{"formula": "LaAuS2", "sg": "Pnnm", "xc": "BEEF-vdW", "volume [Å³/atom]": 26}
{"formula": "tetragonal PtPd2Mg", "sg": "#123", "xc": "r2SCAN meta-GGA", "density [g/cm³]": 11.80, "mean distance to the nearest neighbour [Å]": 2.775, "lattice constant a [Å]": 3.949, "lattice constant c [Å]": 3.898, "mean distance from the Mg site to its 12 nearest neighbours [Å]": 2.781}
{"formula": "monoclinic Mg4TaNbN6", "sg": "#5", "xc": "LDA+SOC", "remark": "doubtful: it includes the strain energy of another functional's geometry", "energy of formation [eV/atom]": -1.3}
{"formula": "SrPd2In", "sg": "P63/mmc", "case": "+0.5% uniaxial strain along [11-20]", "xc": "r2SCAN meta-GGA", "mean transverse strain [%]": -0.182}
{"formula": "TaWV2S8", "sg": "Pmm2", "case": "+2.4% biaxial strain in the (010) plane", "xc": "TM", "net moment [μB/atom]": 0.2}
{"formula": "hexagonal InHAt2", "sg": "#194", "xc": "MGGAC", "calculated band gap [eV]": 0.0}
{"formula": "cubic FeIr7", "sg": "#225", "xc": "SevenNet-0 (machine-learned potential)", "remark": "not the ground state", "shear modulus (Hill average) [GPa]": 79.62, "Young's modulus (Hill average) [GPa]": 222.3, "elastic constant C11 [GPa]": 430.0, "elastic constant C12 [GPa]": 320.2, "elastic constant C44 [GPa]": 102.2, "Poisson's ratio (Hill average)": 0.396}
{"formula": "cubic K2YO6Br", "sg": "#225", "case": "cell parameters taken from K2YO6I", "xc": "r2SCAN+D3(BJ)-ATM", "remark": "without LO-TO splitting", "top optical phonon [cm-1]": 670}
{"formula": "hexagonal KBrI2", "sg": "#194", "xc": "r2SCAN+D3(BJ)", "energy of formation [eV/atom]": -1.0}
{"formula": "tetragonal Re2Al", "sg": "#139", "xc": "MS0", "resistivity times mean free path, ρλ (along c) [10⁻¹⁶ Ω m²]": 13.39}
{"formula": "tetragonal MoIrGeSi", "sg": "#99", "xc": "SG4", "density of states within about 0.2 eV of the Fermi level [states/eV per atom]": 0.570, "mean Fermi velocity [10⁵ m/s]": 4.878}
{"formula": "tetragonal SrNb2Si2C", "sg": "#123", "xc": "SOGGA11", "calculated band gap [eV]": 0.0}
{"formula": "orthorhombic Zn5SeTe4", "sg": "#44", "xc": "r2SCAN meta-GGA", "mean electron mass [m_e]": 0.12}
{"formula": "orthorhombic Ni5Sn", "sg": "#65", "xc": "MACE-MPA-0 (machine-learned potential)", "bulk modulus [GPa]": 172}
{"formula": "rhombohedral NaBiHf2O6", "sg": "#146", "xc": "r2SCAN meta-GGA", "lowest optical phonon at the zone centre (negative if imaginary) [cm⁻¹]": 100.5}
{"formula": "TaSiGe", "sg": "P4/nmm", "xc": "DFT (PBEsol)", "density of states within about 0.2 eV of the Fermi level [states/eV per atom]": 0.412, "shear modulus (Hill average) [GPa]": 115.6, "Young's modulus (Hill average) [GPa]": 283.2, "elastic constant C11 [GPa]": 249.2, "elastic constant C12 [GPa]": 119.9, "elastic constant C13 [GPa]": 120.5}
{"formula": "trigonal NaLiBe2P2", "sg": "#164", "xc": "MACE-MPA-0 (machine-learned potential)", "bulk modulus [GPa]": 60}
{"formula": "hexagonal HfVSe2Te2", "sg": "#187", "case": "cell parameters taken from HfMoSe2Te2", "xc": "HSE06 hybrid DFT", "net moment [μB/atom]": 0.2}
{"formula": "rhombohedral In5As2Sb3", "sg": "#160", "xc": "WC", "volume [Å³/atom]": 32}
{"formula": "tetragonal In2Al2AsBi3", "sg": "#115", "xc": "PET-OMAD-S (machine-learned potential)", "shear modulus (Hill average) [GPa]": 18.00, "Young's modulus (Hill average) [GPa]": 47.37, "elastic constant C11 [GPa]": 67.17, "elastic constant C12 [GPa]": 25.04, "elastic constant C13 [GPa]": 35.70, "elastic constant C33 [GPa]": 58.32}
{"formula": "orthorhombic Ca8N2P2TeSe", "sg": "#38", "xc": "r2SCAN meta-GGA", "density [g/cm³]": 3.121, "mean distance to the nearest neighbour [Å]": 2.552, "lattice constant a [Å]": 6.590, "lattice constant b [Å]": 6.580, "lattice constant c [Å]": 15.14, "mean distance from Te to its 9 nearest neighbours [Å]": 3.245}
{"formula": "tetragonal Rh4Ni", "sg": "#87", "case": "at p = 2.5 GPa", "xc": "HSE03", "density of states within about 0.2 eV of the Fermi level [states/eV per atom]": 1.096}
{"formula": "tetragonal Ga2Te3", "sg": "#109", "xc": "GAM", "remark": "doubtful", "mean electronic relative permittivity": 7.485, "long-wavelength refractive index (mean over directions)": 2.736}
{"formula": "trigonal RbPtO6I", "sg": "#149", "case": "cell parameters taken from KPtO6I", "xc": "DFT (PBEsol)", "calculated smallest direct gap [eV]": 2.112}
{"formula": "monoclinic Ag3As11", "sg": "#8", "case": "ε_biax = -2% in the (001) plane", "xc": "HSE06 hybrid DFT", "calculated band gap [eV]": 0.8}
{"formula": "tetragonal AgZn2AlS4", "sg": "#121", "xc": "DFT-LDA", "calculated band gap [eV]": 1.7}
{"formula": "tetragonal LaScPtSi2", "sg": "#119", "xc": "PET-MAD-S 1.6 (machine-learned potential)", "bulk modulus [GPa]": 95}
{"formula": "rhombohedral Cd7S3SeTe3", "sg": "#160", "xc": "DFT (PBEsol)", "calculated band gap [eV]": 0.0}
{"formula": "cubic MgSc2Cd", "sg": "#225", "xc": "HSE06 hybrid DFT", "volume [Å³/atom]": 22}
{"formula": "monoclinic KRbLaYS4", "sg": "#10", "xc": "HISS", "hole mass (harmonic mean over directions) [m_e]": 0.662, "shear modulus (Hill average) [GPa]": 26.62, "Young's modulus (Hill average) [GPa]": 66.48, "highest zone-centre vibration of the computed cell [cm⁻¹]": 278.7, "Poisson's ratio (Hill average)": 0.248, "longitudinal speed of sound in a polycrystal [km/s]": 4.751}
{"formula": "rhombohedral Pb2GeSi7", "sg": "#160", "xc": "r2SCAN meta-GGA", "lowest optical phonon at the zone centre (negative if imaginary) [cm⁻¹]": 33.78}
{"formula": "V2MoCr", "sg": "F-43m", "case": "-1.5% biaxial strain in the (001) plane", "xc": "HSE12s", "calculated band gap [eV]": 0.0}